* FePd4Zn (P4/mmm): r²SCAN volume scaling exponent of the magnetic moment 0.18, hydrostatic bulk modulus 168 GPa
* Bi<sub>4</sub>Ir<sub>2</sub>O<sub>11</sub> (bismuth iridium oxide) (#2): HSE06 calculated direct gap E<sub>g</sub>^dir 0.98 eV
* SrVO<sub>3</sub> (strontium vanadium oxide) (#2): r2SCAN+U second-order elastic constant C<sub>45</sub> -5.8 GPa, second-order elastic constant C<sub>46</sub> 5.4 GPa, second-order elastic constant C<sub>56</sub> -7.0 GPa
* La2CuTi3O10 (I-4m2): r2SCAN+U absolute value of the nuclear quadrupole coupling constant of copper 89.6 MHz, position of the highest-frequency peak in the copper NQR spectrum 44.8 MHz
* MnCoGe (manganese cobalt germanide) (#129): r²SCAN absolute value of the nuclear quadrupole coupling constant of cobalt 9.46 MHz, position of the highest-frequency peak in the cobalt NQR spectrum 2.03 MHz, V<sub>zz</sub> at the Ge nucleus -3.17 ×10²¹ V/m², Ge quadrupolar asymmetry parameter η<sub>Q</sub> 0.00, absolute value of the nuclear quadrupole coupling constant of germanium 15.0 MHz, position of the highest-frequency peak in the germanium NQR spectrum 2.50 MHz
* Na<sub>5</sub>PS<sub>4</sub>Cl<sub>2</sub> (#38): r²SCAN energy above hull (E<sub>hull</sub>) 40 meV per atom, cohesive energy (E<sub>coh</sub>) 3.29 eV/atom, ρ 2.00 g/cm3
* ordered PbSe<sub>0.25</sub>S<sub>0.75</sub> (#166): r2SCAN+rVV10 band center ε_3p − E<sub>VBM</sub> of occupied S states -2.76 eV
* Ca<sub>2</sub>NiRuSn<sub>4</sub> intermetallic (#38): r²SCAN average Bader volume per Ca atom 14.1 Å³, average Bader volume per Ni atom 17.6 Å³, average Bader volume per Ru atom 23.1 Å³, average Bader volume per Sn atom 26.4 Å³